DFT results

According to r2SCAN meta-GGA, O at the Σ9 symmetric tilt grain boundary with [1-10] tilt axis and (114) habit plane in fcc Ir (1.25 nm² per solute atom) (remark: not checked against measurements; the parted cell's thin grains changed as it relaxed) has an E<sub>seg</sub>^FS (substitutional site in bulk Ir → as-cleaved surface site, negative = bound) of -2.79 eV.